According to r2SCAN on r2SCAN+rVV10 geometries, a surface Si atom (bonded to 4 Si; 1.9 Å below the surface's top heavy atom; one of 12 alike) of Si(110), with one H on each top Si atom has a ground-state Bader charge of Si of 0.04 e and a q_Bader(Si) with the core hole (hole charge included) of -1.53 e. At the r2SCAN level, the F–B complex (F_i–B_C) in 4H-silicon carbide (space group P6_3mc, No. 186) (polytype 4H, defect charge 0, C position with 4-fold Si coordination at 1.89 Å) shows a q_Bader(Si) for one atom 2.0 Å from the defect center of 2.60 e, a ⟨q_Bader⟩ over 2 Si atoms at 2.2 Å from the defect centre of 2.59 e, a q_Bader(Si) for one atom 2.3 Å from the defect center of 2.84 e, a ⟨q_Bader⟩ over 2 C atoms at 2.9 Å from the defect centre of -2.71 e, a ⟨q_Bader⟩ over 2 C atoms at 3.0 Å from the defect centre of -2.74 e and a q_Bader(C) for one atom 3.1 Å from the defect center of -2.76 e.